Br3Cl3Cs2Tl2 (space group Fmm2), uniaxially strained by +0.8% along [010] by r2SCAN (remark: doubtful) => mh* (harmonic average over directions) 0.559 mₑ
TiVCSi (space group R3m) by MACE-MPA-0 (machine-learned potential) => Hill-averaged shear modulus GH 71.39 GPa, E_VRH 187.6 GPa, single-crystal elastic constant C11 277.0 GPa, single-crystal elastic constant C12 120.6 GPa, single-crystal elastic constant C13 112.7 GPa, single-crystal elastic constant C33 264.1 GPa
N4Sn3 (space group P31c) by RPBE => calculated energy gap 0.40 eV [expt.: N4Sn3 (γ, spinel, Fd-3m): band gap 1.6 eV (direct, approximate)]
β-AlPt by PBEsol => volumetric mass density 12.81 g cm⁻³, mean nearest-neighbour (NN) spacing 2.654 Å, unit-cell edge length a 3.065 Å, average of the 8 shortest interatomic distances from the Pt site 2.654 Å [expt.: AlPt (P213): density 12.8 g/cm³ (X-ray)]
AlHf2N3Ti2 (space group P6_3/mmc), -2% equibiaxial strain in (0001) by PBE => volume 12.3 A^3/atom
ordered Si0.5Ge0.5 (space group Imm2), -0.75% equibiaxial strain in (100) by HSE06@PBE => calculated direct band gap 1.622 eV
Al2InO6Sc (space group P-3m1), under an applied pressure of 3 GPa by PBEsol => calculated energy gap 3.00 eV
Li2PbSi (space group P6_3/mmc), under an applied pressure of 0.5 GPa by PBEsol => calculated energy gap 0.00 eV